With DD-RSH-CAM, we obtain for Al(Hf) in Hf₂N₂S (No. 164) an acceptor ionization energy (0/-) of 0.01 eV and a trap depth Ec − Et (0/-) of 1.88 eV.
With r2SCAN+rVV10 with HSE06 band edges, we obtain for Rbᵢ in RbYS₂ (No. 166) a trap level Et − Ev (+/0) of 3.20 eV and a donor ionization energy (+/0) of 0.07 eV.
With r2SCAN with HSE06 band edges, we obtain for Oᵢ in IrV₃O₉ (No. 15) (remark: further charges may be stable) a trap level Et − Ev (-/2-) of 0.47 eV and a trap depth Ec − Et (-/2-) of 1.20 eV.
With r2SCAN with HSE06 band edges, we obtain for V(Co) in paracostibite CoSbS (remark: further charges may be stable) an acceptor ionization energy (0/-) of 0.18 eV and a trap depth Ec − Et (0/-) of 0.81 eV.